1. C9H16ClNO5 (No. 2): HSE06 computed least direct gap 4.75 eV, computed band gap with spin-orbit coupling 4.75 eV
2. BaBiTeO6 (No. 149): HSE06 computed least direct gap 2.07 eV
3. RbK2AlAs2 (No. 72): HSE06 computed least direct gap 1.11 eV, computed band gap with spin-orbit coupling 1.11 eV
4. KErTe2 (No. 166): HSE06 (remark: 4f levels left out) computed least direct gap 3.08 eV, computed band gap with spin-orbit coupling 1.64 eV, computed least direct gap with spin-orbit coupling 2.68 eV
5. Ba5SrLa2Fe4O15 (No. 9): r2SCAN+U computed least direct gap 2.89 eV
6. Ba2SeBr2 (No. 166): r2SCAN+rVV10 computed least direct gap 3.67 eV
7. Rb2AlBr5 (No. 107): HSE06 computed least direct gap 4.43 eV, computed band gap with spin-orbit coupling 4.39 eV
8. Li2FeO3 (No. 12): HSE06 computed least direct gap 2.30 eV
9. Sr3CdPdO6 (No. 167): HSE06 computed least direct gap 3.61 eV, computed band gap with spin-orbit coupling 3.52 eV
10. CsV(SO4)2 (No. 148): HSE06 computed least direct gap 3.47 eV
11. SrThN2 (No. 194): HSE06 computed least direct gap 1.99 eV, computed band gap with spin-orbit coupling 1.72 eV, computed least direct gap with spin-orbit coupling 1.74 eV
12. RuSe2 (No. 12): HSE06 computed least direct gap 0.66 eV, computed band gap with spin-orbit coupling 0.29 eV, computed least direct gap with spin-orbit coupling 0.66 eV; vs expt.: RuSe2 (Pa-3): optical gap = 1.0 eV (300 K, direct)
13. In2TeS2 (I41md): GW (G₀W₀@r2SCAN) computed least direct gap 2.99 eV, quasiparticle weight at valence top 0.76, quasiparticle weight at conduction bottom 0.80, computed band gap with spin-orbit coupling 2.88 eV, computed least direct gap with spin-orbit coupling 2.88 eV
14. RbAu2PS4 (No. 23): HSE06 computed least direct gap 2.46 eV, computed band gap with spin-orbit coupling 2.24 eV, computed least direct gap with spin-orbit coupling 2.32 eV
15. RbFeU2S4 (No. 63): HSE06 computed least direct gap 0.50 eV
16. C2H4F2O6Pb2S2 (No. 15): HSE06 computed least direct gap 5.85 eV, computed band gap with spin-orbit coupling 5.26 eV, computed least direct gap with spin-orbit coupling 5.30 eV